First-principles data

Q: What does PBEsol give for a random distribution of interstitial carbon in Cu [Fm-3m] (c = 5.8/100 per lattice site)?
A: The typical C–C nearest-neighbor distance is 3.38 Å, the typical separation of C from its nearest Cu neighbour is 1.88 Å and the typical Cu–Cu nearest-neighbor distance is 2.49 Å.

Q: What does PBEsol give for carbon atoms randomly occupying nitrogen lattice sites in TaN [P-6m2] (defect-to-lattice-site ratio 2.9:100, corresponding to 6% of the nitrogen positions)?
A: The typical C–C nearest-neighbor distance is 4.67 Å, the typical separation of C from its nearest N neighbour is 2.87 Å, the typical separation of C from its nearest Ta neighbour is 2.21 Å, the typical N–N nearest-neighbor distance is 2.87 Å, the typical separation of N from its nearest Ta neighbour is 2.21 Å and the typical Ta–Ta nearest-neighbor distance is 2.87 Å.